DFT results

Q: What does ωB97X-D3(BJ) give for gaseous WF5(OSiMe3)⁻ (doublet, anion of: pentafluoro(trimethylsiloxo)tungsten)?
A: The Hirshfeld charge on the W atom is 0.70 e, the least positive Hirshfeld charge on one F atom is -0.30 e, the most positive Hirshfeld charge on one F atom is -0.25 e, the Hirshfeld charge on the trimethylsiloxo ligand is -0.28 e, the Hirshfeld spin population on the W atom is 0.79 and the lowest Hirshfeld spin population on one F atom is 0.00.

Task: estimate the ωB97X-D3(BJ) result for gaseous WO2(OH)(OtBu)⁺ (doublet, cation of: (tert-butoxo)(hydroxo)dioxotungsten).
Answer: Hirshfeld charge on the W atom 0.98 e, Hirshfeld charge on each lone O on the central W -0.29 e, Hirshfeld charge on the hydroxo ligand -0.03 e, Hirshfeld charge on the tert-butoxo ligand 0.64 e, Hirshfeld spin population on the W atom -0.01 and Hirshfeld spin population on each lone O on the central W 0.02

Task: estimate the ωB97X-D3(BJ) result for gaseous WMe3 (name: trimethyltungsten).
Answer: Hirshfeld charge on the W atom 0.45 e, Hirshfeld charge on each methyl ligand -0.15 e, Hirshfeld spin population on the W atom 2.73 and Hirshfeld spin population on each methyl ligand 0.09

Q: What does ωB97X-D3(BJ) give for gaseous WMe6⁺ (doublet, rearranged, cation of: hexamethyltungsten)?
A: The Hirshfeld charge on the W atom is 0.75 e and the Hirshfeld spin population on the W atom is 0.83.

Task: estimate the ωB97X-D3(BJ) result for gaseous WBr⁻ (quintet, anion of: tungsten monobromide) (remark: a ground state's spin is unsure).
Answer: Hirshfeld charge on the W atom -0.59 e, Hirshfeld charge on the Br atom -0.41 e, Hirshfeld spin population on the W atom 3.89 and Hirshfeld spin population on the Br atom 0.11

Q: What does ωB97X-D3(BJ) give for gaseous WCl(NH2) (name: amidochlorotungsten) (remark: a ground state's spin is unsure)?
A: The Hirshfeld charge on the W atom is 0.34 e, the Hirshfeld charge on the Cl atom is -0.25 e, the Hirshfeld charge on the amido ligand is -0.10 e, the Hirshfeld spin population on the W atom is 3.78, the Hirshfeld spin population on the Cl atom is 0.13 and the Hirshfeld spin population on the amido ligand is 0.10.

Task: estimate the ωB97X-D3(BJ) result for gaseous WCl5(NHMe)⁻ (doublet, anion of: pentachloro(methylamido)tungsten).
Answer: Hirshfeld charge on the W atom 0.46 e, least positive Hirshfeld charge on one Cl atom -0.34 e, most positive Hirshfeld charge on one Cl atom -0.24 e, Hirshfeld charge on the methylamido ligand -0.12 e, Hirshfeld spin population on the W atom 0.81 and lowest Hirshfeld spin population on one Cl atom 0.01

Q: What does ωB97X-D3(BJ) give for gaseous WOF2 (name: difluorooxotungsten)?
A: The Hirshfeld charge on the W atom is 0.66 e, the Hirshfeld charge on the O atom is -0.29 e and the Hirshfeld charge on each F atom is -0.18 e.

Q: What does ωB97X-D3(BJ) give for gaseous WCl5(OiPr)⁺ (doublet, cation of: pentachloro(isopropoxo)tungsten) (remark: the ion is at best metastable)?
A: The Hirshfeld charge on the W atom is 0.65 e, the least positive Hirshfeld charge on one Cl atom is -0.03 e, the most positive Hirshfeld charge on one Cl atom is 0.07 e, the Hirshfeld charge on the isopropoxo ligand is 0.26 e, the Hirshfeld spin population on the W atom is 0.01 and the lowest Hirshfeld spin population on one Cl atom is 0.00.

Task: estimate the ωB97X-D3(BJ) result for gaseous W(NH2) (name: amidotungsten) (remark: a ground state's spin is unsure).
Answer: Hirshfeld charge on the W atom 0.03 e, Hirshfeld charge on the amido ligand -0.03 e, Hirshfeld spin population on the W atom 2.96 and Hirshfeld spin population on the amido ligand 0.04

Q: What does ωB97X-D3(BJ) give for gaseous W(CO)2(PH3)⁺ (doublet, cation of: dicarbonyl(phosphine)tungsten) (remark: a ground state's spin is unsure)?
A: The Hirshfeld charge on the W atom is 0.58 e, the Hirshfeld charge on each carbonyl ligand is 0.00 e, the Hirshfeld charge on the phosphine ligand is 0.42 e, the Hirshfeld spin population on the W atom is 0.76, the Hirshfeld spin population on each carbonyl ligand is 0.08 and the Hirshfeld spin population on the phosphine ligand is 0.08.

Task: estimate the ωB97X-D3(BJ) result for gaseous WO2(OMe)2⁺ (doublet, cation of: dimethoxodioxotungsten).
Answer: Hirshfeld charge on the W atom 1.06 e, least positive Hirshfeld charge on one lone O on the central W -0.20 e, most positive Hirshfeld charge on one lone O on the central W -0.08 e, Hirshfeld charge on each methoxo ligand 0.11 e, Hirshfeld spin population on the W atom -0.04 and lowest Hirshfeld spin population on one lone O on the central W 0.17

Task: estimate the ωB97X-D3(BJ) result for gaseous W(CO)4(CNMe)⁺ (doublet, cation of: tetracarbonyl(methyl isocyanide)tungsten).
Answer: Hirshfeld charge on the W atom 0.31 e, least positive Hirshfeld charge on one carbonyl ligand 0.07 e, most positive Hirshfeld charge on one carbonyl ligand 0.13 e, Hirshfeld charge on the methyl isocyanide ligand 0.35 e, Hirshfeld spin population on the W atom 0.66 and lowest Hirshfeld spin population on one carbonyl ligand 0.00

Q: What does ωB97X-D3(BJ) give for gaseous WF6(SMe2) (name: (dimethyl sulfide)hexafluorotungsten)?
A: The Hirshfeld charge on the W atom is 0.88 e, the Hirshfeld charge on each F atom is -0.20 e and the Hirshfeld charge on the dimethyl sulfide ligand is 0.31 e.

Task: estimate the ωB97X-D3(BJ) result for gaseous WOBr4⁻ (doublet, anion of: tetrabromooxotungsten).
Answer: Hirshfeld charge on the W atom 0.43 e, Hirshfeld charge on the O atom -0.30 e, Hirshfeld charge on each Br atom -0.28 e, Hirshfeld spin population on the W atom 0.82, Hirshfeld spin population on the O atom -0.03 and Hirshfeld spin population on each Br atom 0.05

Task: estimate the ωB97X-D3(BJ) result for gaseous WH2F4⁺ (doublet, rearranged, cation of: tetrafluorodihydridotungsten).
Answer: Hirshfeld charge on the W atom 1.14 e, least positive Hirshfeld charge on one H atom 0.09 e, most positive Hirshfeld charge on one H atom 0.10 e, least positive Hirshfeld charge on one F atom -0.09 e, most positive Hirshfeld charge on one F atom -0.08 e and Hirshfeld spin population on the W atom 0.77